{"compound": "reaction Ti(N(CH3)2)2* → Ti(CH3NCH2)(N(CH3)2)* + H* on Si-terminated TiSi(210) (axes b < c < a)", "method": "harmonic transition-state theory on RPBE//rev-vdW-DF2", "remark": "the barrier may be too low, as DFT didn't follow the whole path", "log10 of the rate constant of the forward reaction in s⁻¹ at 200 °C": 6.0, "log10 of the rate constant of the forward reaction in s⁻¹ at 300 °C": 7.2, "log10 of the rate constant of the forward reaction in s⁻¹ at 400 °C": 8.0, "300 °C reverse rate constant per site at unit coverages, log10(k/s⁻¹)": 8.0}